First-principles data

Co₅Ta in Cmmm, lattice parameters set to TaRh₅ values
functional: r2SCAN
magnetic moment per atom: 1.33 μB per atom

Ga5AlN2Sb4 in P3m1
functional: r2SCAN
density: 5.380 g/cm3
⟨d_NN⟩: 2.325 angstrom
length of lattice vector a: 4.015 angstrom
cell parameter along the c axis: 19.69 angstrom
average of the 4 shortest interatomic distances from the Sb site: 2.583 angstrom

wurtzite silicon carbide, (112̄0) in-plane biaxial strain of +1.6%
functional: r2SCAN
min. optical phonon freq. at Γ (imag. as negative): 269.3 cm⁻¹
orientationally averaged electronic relative permittivity ε_r,∞: 6.676
isotropically averaged refractive index n(λ → ∞): 2.584
expt.: unstrained SiC (2H, P63mc): electronic permittivity 6.51 (in the basal plane), refractive index 2.6686 (at 500 nm)

2H delafossite CuO₂Y
functional: HSE06+BSE
exciton binding energy (lowest direct state): 1.075 eV
optical gap (lowest bright exciton): 3.481 eV
refractive index at 589 nm including excitonic effects: 2.348

Ca₃Cd₂P₄ in C2/m
functional: PBEsol
min. optical phonon freq. at Γ (imag. as negative): 80.01 cm⁻¹

BaNiSn₂ in R3̄m
functional: HSE06
electronic density of states near the Fermi level (within about 0.2 eV): 0.336 states/eV per atom
average Fermi velocity: 7.189 10⁵ m/s

Ag₂BaMgSi in I4̄m2, lattice parameters set to BaMgAg₂Al values
functional: r2SCAN
min. optical phonon freq. at Γ (imag. as negative): 59.28 cm⁻¹

PbZn₅ in R32
functional: HSE06
formation energy per atom: 0.14 eV/atom